Formula  Space group  Case  Method  Remark  Magnetization M [Bohr magnetons per atom]  experiment
Eu2In2O5  #55  -  PBE+U  -  1.54  -
NiBi2PbO6  #146  -  PBEsol0  -  0.20  -
RuNiBr6  -  sheet  PBEsol  doubtful  0.00  -
TiCo2Ta  #123  +1.2% shear strain between [001] and [110]  PBEsol  -  0.00  -
BiCrS2Br2  #25  +3.6% uniaxial strain along [010], other dimensions held  rev-vdW-DF2  -  0.50  -
Sr2ZrVO6  #123  +3% biaxial strain in the (001) plane  PBEsol  -  0.10  -
Heusler Ni2MnSn  #225  -  PBEsol  -  0.98  saturation moment per atom 1.01 μB (L21)
RuTiO4  #65  -  HSE06  -  0.33  -
VHfSSe3  P3m1  spins alternating (10-10) planes  vdW-DF-cx  -  0.00  -
MgNiTi2O6  #146  at 7.5 GPa  revPBE  -  0.20  -
VNbO4  #65  +1% biaxial strain in the (010) plane  PBEsol  -  0.31  -
Ti3Al (trititanium aluminide)  #225  -  LDA  -  0.21  -
BaCoOSe  #63  -  WC  -  0.73  -
RuFe2Pd  #123  -1.6% biaxial strain in the (001) plane  PBE  doubtful  0.00  -
Co5Ni  P2/m  +0.75% biaxial strain in the (001) plane  WC  -  1.47  -
MnZn3  #123  -  RPBE  -  0.00  -